Computed values

DFT (PBEsol) gives a neutral nitrogen vacancy (VN) (next to 3 Al and 1 Ga) in Al6 B1 Ga1 N8 [F-43m] (32-atom cell) (remark: doubtful: the moment doesn't fit the electron count, so bands are partly filled on this k-mesh) a net spin magnetisation per cell of 0.666 Bohr magnetons and a largest local magnetic moment (spin contribution) of 0.104 Bohr magnetons. DFT (r2SCAN) predicts that arsenic incorporated on the oxygen sublattice (AsO) (5-fold site) in paraelectric BaAl<sub>2</sub>O<sub>4</sub> (12.5% As) has a net spin magnetisation per cell of 1 Bohr magnetons and a largest local magnetic moment (spin contribution) of 0.456 Bohr magnetons. PBEsol+D3 predicts that a neutral gallium vacancy (VGa) (site 5 of 8) in a sheet of Ga4 S1 Se1 Te2 (32-atom cell) has a net spin magnetisation per cell of 1 Bohr magnetons and a largest local magnetic moment (spin contribution) of 0.388 Bohr magnetons. r²SCAN+D3(BJ) gives a neutral scandium vacancy (VSc) (site 1 of 2) in Ga1 N6 Sc3 Y2 [C2/m] (36-atom cell) (remark: doubtful: the moment doesn't fit the electron count, so bands are partly filled on this k-mesh) a net spin magnetisation per cell of 1.889 Bohr magnetons and a largest local magnetic moment (spin contribution) of 0.171 Bohr magnetons.